| formula | symmetry | system | theory | remark | result |
|---|---|---|---|---|---|
| a-SiO2 surface at a coverage of 4.1 OH/nm² | - | band of the antisymmetric Si-C stretch of CH3 bonded to Si (mixed with the rock of CH3 bonded to Si; motion of the slab's own bonds; 2 modes per cell) at the reacting site after the step O-H* + SiMe3Cl → O-SiMe3* + HCl, in-plane cell area of 1.5 nm² | PBEsol | one small patch, and a learned potential made the glass; the product may have lower forms | ⟨d⟩ of the stretching bonds 1.869 angstrom |
| a single In adatom at a B step (with a triangular microfacet) of Ag(111) | - | - | PBEsol | the same calculation in r2SCAN+rVV10 missed its lab check on metal adatoms | E_ads(step foot) relative to the gas-phase atom (negative = exothermic) -3.206 eV |
| 4H-SiC | P63mc | interstitial Ir, 4H polytype, charge +3, atom: Si with 4 C at 1.75 to 2.04 Å and 1 Ir at 2.20 Å, 2.2 Å from the defect | HSE06 ΔSCF on r2SCAN geometries | such values missed their lab check; the frozen core may make Si's shifts 10 to 20% too large | Si 2p binding energy shift with respect to the corresponding site in the pristine bulk 2.19 eV; Si 2p core-level shift with respect to the site-averaged pristine bulk value 2.21 eV |
| anatase TiO2 (I41/amd) containing 1.8×10²¹ cm⁻³ substitutional Cl on O sites (3.12% site fraction) | - | supercell with periodic neutral dopants, lattice constants from r2SCAN for the undoped host, m site, no spin-orbit | TASK on r2SCAN geometries | the same calculation in HSE06 missed its lab check | theoretical band gap change of the undoped host at the same electron concentration in a jellium background 0.104 eV; electron optical effective mass (undoped host, same electron concentration, jellium background) 1.13 mₑ; unscreened free-carrier plasma energy of the undoped crystal with as many electrons and a uniform neutralising background 1.50 eV |
| amorphous Ga-Zn oxide (Ga:Zn = 5:1) | - | Ga atom (bonded to 5 O; 3.36 Å from the defect) at an O vacancy (charge +2; the missing O was bonded to 3 Ga; nearest metals Ga at 1.7 Å, Ga at 2.4 Å, Ga at 2.7 Å, Ga at 2.9 Å and Ga at 3.2 Å) | r2SCAN | such values missed their lab check; a learned potential made the glass | ⁷¹Ga quadrupole coupling C_Q (eQV_zz/h) 21.5 MHz; η (EFG) 0.72 |
| fluorinated m-HfO2(001) with 7.6 bridging F/nm² | - | surface Hf atom (bonded to 5 O and 2 F, and to F of the adsorbate; 1.4 Å below the adsorbate-free surface's top heavy atom) beside intact adsorbed BF3, θ = 0.95 nm⁻² | r2SCAN ΔSCF on r2SCAN+rVV10 geometries | its lab check passed, but had no case like this; one of several forms of this termination; the surface is metastable, as it has a lower form; its calibration, in a metal, may not carry over; less sure for a transition metal in a compound | Hf 4f7/2 binding energy (referenced to the vacuum level of the adsorbate-free surface, calibrated to one measured line) 23.30 eV |
| individual Re atom on the (100) surface of Ni | - | - | RPBE | the same calculation in r2SCAN+rVV10 missed its lab check on barriers; the adatom is metastable, as it's lower once it enters or rearranges the surface | Ea for hopping along the fast-diffusion direction 1.158 eV; exchange diffusion barrier with a surface atom 0.735 eV |
| clean (100) surface of germanium with p(2×2) ordering of buckled dimers | - | surface Ge atom (bonded to 2 Ge, and to Mo of the adsorbate; 0.1 Å below the adsorbate-free surface's top heavy atom) beside the adsorbed product of the step MoO2Cl* → MoO2* + Cl* (earlier: MoO2Cl2 dissociates at its bond to Cl), θ = 0.78 nm⁻² | HSE06 ΔSCF on r2SCAN+rVV10 geometries | its lab check passed, but had no case like this; a 3p hole stands in for the 3d one; the product may have lower forms | Ge 3d5/2 binding energy (referenced to the vacuum level of the adsorbate-free surface, calibrated to one measured line) 33.89 eV; Ge 3d5/2 binding energy shift relative to the substrate peak 0.06 eV |
| gaseous AlCl(NEt2) | - | name: chloro(diethylamido)aluminium | binary-encounter-Bethe (BEB) theory on Hartree-Fock orbitals with an ωB97M-V threshold | this method missed its lab check | total electron ionization (EI) cross-section maximum 18.8 Å² |
| Ir (iridium) | Fm-3m | F-O pair (both atoms off-center substitutionals on Ir sites), 108-atom supercell, d(F–O) = 2.56 Å, site separation 2.72 Å, no common host neighbours, F coordinated by 2 Ir, O by 3 Ir | RPBE on rescaled r2SCAN geometries | the same calculation in r2SCAN missed its lab check on indium's pairs in Cu and Ag; may include binding to the vacancies beside the guests; the interaction reaches far, so further shells and periodic images may matter | binding energy (positive for attraction) 1.323 eV |
| Sn at the hcp Ru (21-31) twin grain boundary | - | solute swapped for a Ru atom 2.4 Å from the plane of the boundary, one per 0.93 nm² of boundary area | r2SCAN | this method missed its lab check | energy of the segregated solute minus that of the solute on a substitutional site in bulk Ru -0.60 eV |
| Al2SiO5 on GaN(0001) | - | Ga atom (bonded to 1 O at 1.91 Å and 3 N at 1.92 to 1.96 Å; bonded to the added O; 1.6 Å into the GaN from the interface at the N face (000-1) of GaN) at an N dangling bond (backed by three Ga) with O in place of the N (charge 0; 1.2 Å into the GaN from the interface at the N face (000-1) of GaN) in a stack | PBEsol ΔSCF on HSE06 geometries | atoms' shifts narrowly missed their lab check; one small model of the interface | ΔEB(Ga 2p) with respect to the mean EB inside the GaN without the defect 0.31 eV; ΔE_init(Ga 2p) relative to the mean binding energy inside defect-free GaN 0.08 eV; ΔEB(Ga 2p), final-state component, referred to the average line inside the GaN in the defect-free structure 0.23 eV |
| parallel bilayer of CdI2-type ZnCl2 on GaS in AbbA AbC stacking | - | bottom-up stacking notation, uppercase anions, strained into a commensurate 1×1 cell | HSE06-D3(BJ) on r2SCAN+rVV10 geometries | not checked against measurements; sensitive to the layer spacing, which this method didn't relax | ΔE relative to the AbbA BcA configuration 65.46 meV per unit cell |
| amorphous In-Zn oxide (In:Zn = 1:3) | - | Zn atom (bonded to 4 O; 3.43 Å from the defect) at an O vacancy (charge 0; the missing O was bonded to 2 In and 1 Zn; nearest metals In at 2.0 Å, In at 2.1 Å, Zn at 2.6 Å, Zn at 2.8 Å and Zn at 3.4 Å) | HSE06 on r2SCAN geometries | such values missed their lab check; a learned potential made the glass; it may ionize in a larger cell | QCC C_Q for Zn-67 -22.6 MHz |
| underdense amorphous InGaZnO4 of density 5.53 g/cm³ | - | O atom (bonded to 2 In and 1 Zn; 3.71 Å from the defect) at interstitial H (charge +1; as a hydroxyl; nearest metals In at 2.7 Å, In at 2.8 Å, In at 3.0 Å, Ga at 3.2 Å and Ga at 3.3 Å) | r2SCAN | such values missed their lab check; a learned potential made the glass; includes a lasting rearrangement of the glass | ¹⁷O quadrupolar coupling constant C_Q 5.42 MHz; η (EFG) 0.18 |
| amorphous GaZnO_x (Ga/Zn = 2/1) | - | O atom (bonded to 2 Ga and 1 Zn; 2.90 Å from the defect) at interstitial H (charge +1; as a hydroxyl; nearest metals Ga at 2.3 Å, Ga at 2.4 Å, Ga at 2.6 Å, Ga at 3.3 Å and Ga at 3.3 Å) | r2SCAN | such values missed their lab check; a learned potential made the glass | ¹⁷O quadrupolar coupling constant C_Q 6.00 MHz; η (EFG) 0.50 |
| amorphous InGaO_x (In/Ga = 1/5) | - | O atom (neighbours Ga at 1.81 Å (which has 4 O), Ga at 1.82 Å (4 O), In at 2.13 Å (6 O)), quenched sample no. 4, free of defects, convolved with a 1 eV broadening function, energies calibrated on the observed peak of ZnO | r2SCAN with half a core hole | such values missed their lab check; a learned potential made the glass | leading-edge position of the O K-edge XAS at σ_abs = 0.25 Mb 533.06 eV; absorption-weighted mean photon energy ⟨E⟩ at the O K edge from 528 to 548 eV 539.42 eV; O K-edge XANES peak energy (peak 1 of 2) 534.9 eV; energy of the 2nd of 2 peaks in the O K-edge XANES 539.5 eV |
| a-InGaZnO (In:Ga:Zn = 2:1:1) | - | In atom (bonded to 6 O at 2.10 to 2.36 Å), melt-quench model no. 8, without defects | LAK on r2SCAN geometries | such values missed their lab check, which had only other elements; a learned potential made the glass | ¹¹⁵In quadrupole coupling C_Q (eQV_zz/h) 133 MHz |
| wurtzite AlN | P63mc | Ga on Al's site next to interstitial N, charge +1, Cs symmetry, atom: the defect's N, with 1 N, 1 Al and 1 Ga as neighbours | r2SCAN | - | on-site force constant along the stiffest axis (all other atoms fixed) 64.4 eV/Å²; on-site force constant along the intermediate principal axis (all other atoms fixed) 19.0 eV/Å²; minimum principal value of the onsite force-constant tensor Φii (all other atoms clamped) 3.42 eV/Å² |
| amorphous InZnO_x (In/Zn = 5/1) | - | O atom (bonded to 4 In at 2.07 to 2.40 Å), melt-quench model no. 5, without defects | LAK on r2SCAN geometries | such values missed their lab check; a learned potential made the glass | ¹⁷O quadrupolar coupling constant C_Q 1.87 MHz |
| MgZnO2 | Pmc21 | interstitial Na (Na_i), alloy with ordered site occupancies | HSE06 | a lower state may be missing; this method missed its lab check | highest stable charge state 1 e; lowest stable defect charge state 0.00 e |
| unpassivated Al(111) surface | - | reaction SiCl4 → SiCl3* + Cl* (dissociative adsorption), A = 1.10 nm² per surface cell | r2SCAN+rVV10 | - | zero-point energy correction to the activation energy from the adsorbed state -0.03 eV; zero-point vibrational energy (ZPVE) correction to the TS energy, relative to the separated reactants -0.03 eV; zero-point vibrational contribution to ΔE_ads in the pre-reaction state 0.01 eV; ΔZPE of reaction (separated reactants → product) -0.02 eV |
| single interstitial Rh atom in a-HfAl2O5 | - | defect charge +2, EF at mid-gap, mean over cells (lowest-energy site in each) | DD-PBE0 on r2SCAN geometries | not checked against measurements; a learned potential made the glass; the glass settled further in some cells | E_sol vs. isolated Rh atom -2.35 eV |
| Ga dangling bond with two As and one O back-bond near the Al2O3/cation-terminated In0.5Ga0.5As(001) interface | - | 0.5 Å into the In0.5Ga0.5As from interface 2, the lower cation-terminated (001) face of In0.5Ga0.5As against Al2O3, total charge 0, reaction: among the atoms of Ga-H + H′2, a step that breaks In-H and H-H and forms Ga-H, In-O and H-H | r2SCAN+rVV10 | one path at one site in one model; a more direct path may be much lower; not checked against measurements | transition-state energy ETS referenced to the isolated neutral passivated dangling bond and H2(g) 0.79 eV |
| a CuInP2S6-type monolayer of CuLaP2Se6 | - | in a form with the mobile ion in the middle plane, moved towards the other metal, on the polar form's lattice | r2SCAN+rVV10 | not checked against measurements | E − E_polar 112.20 meV per 10-atom cell |
| oxygen-deficient Sc-doped rutile TiO2 (2 Ti-site Sc and 1 O vacancy in 8 f.u.) | - | (101) film strained to lattice-match MoO2, minimum-energy configuration among those sampled, P1 space group, ideal rutile coordinate system | LDA | not checked against measurements; the film keeps a shear from its dopants' order | unit cell parameter a 4.581 angstrom; unit cell parameter b 4.817 angstrom; lattice parameter c 2.997 angstrom |
| cleavage by F⁻ with NH4⁺ of the Si–O bond of Si(NH2)3–OSiH3, a silicon oxynitride cluster, in aqueous medium | - | 3 additional explicit water molecules, 1 M preassociated etchant, associative pathway | ωB97M-V/SMD//B3LYP-D4 | this method missed its lab check; the change with temperature is unreliable; probably overstates the barrier, as another protonated group would leave first | Gibbs free energy of activation ΔG‡ at 80 °C for the greatest climb from the reactants or any previously reached minimum (whether or not on the path) 69.7 kJ/mol; log10 of the Eyring rate constant per bond (s⁻¹) at 80 °C and 1 M preassociated etchant 2.6 |
| V_O defect in the interface region of a-SiO2 on a-InGaZnO4, interface model 2 | - | at a depth of 3.2 Å in amorphous InGaZnO4 from interface 1 | HSE06 | one site in one model; one charge is only metastable; the defect moves or rebonds away from this site; a lower state of another sort isn't counted; an unsure charge correction; a lower structure may be missing; this method missed its lab check | E(+2/+1) − EV, with EV of amorphous InGaZnO4 3.69 eV |
| a-InGaZnO (In:Ga:Zn = 1:4:1) | - | O atom (bonded to 1 In and 2 Ga; 2.99 Å from the defect) at an O vacancy (charge 0; the missing O was bonded to 1 Ga and 2 Zn; nearest metals Zn at 1.5 Å, Ga at 1.7 Å, Zn at 1.9 Å, Ga at 3.2 Å and In at 3.6 Å) | LAK on r2SCAN geometries | such values missed their lab check; a learned potential made the glass; includes a lasting rearrangement of the glass; the sign means little, as η is near 1 | ¹⁷O quadrupolar coupling constant C_Q -4.73 MHz |
| SrF2(111) | - | reaction Sr(en)* + 2 F* → Sr vacancy + SrF2(en)(g) (en = ethylenediamine) at a top Sr atom (originally bonded to 7 F), 1.29 nm² cell | HSE06-D3(BJ)//r2SCAN+rVV10 | not checked against measurements | energy required for desorption of the etch product 6.19 eV |
| BN (boron nitride) | F-43m | C on the N site paired with C on the B site (CN–CB), lowest-energy structure taken separately for each charge | DD-r2SCAN | not checked against measurements | V_rel (q = 0) 0.2 Å3; slope of the defect formation energy versus biaxial strain in the (001) plane (tensile positive) for charge state 0 -9 meV/%; lowest slope of formation energy vs. tensile strain among defect orientations, uniaxial stress along [110], charge 0 -5 meV/%; highest slope of formation energy vs. tensile strain among defect orientations, uniaxial stress along [110], charge 0 -3 meV/% |
| α-Al2O3 | R-3c | In on Al's site, net spin 1 μB at charge -1 and 0 μB at charge -2 | HSE06 | one charge is never the lowest (negative U) | (1-/2-) CTL above the VBM 7.37 eV; (1-/2-) CTL below the CBM 0.75 eV |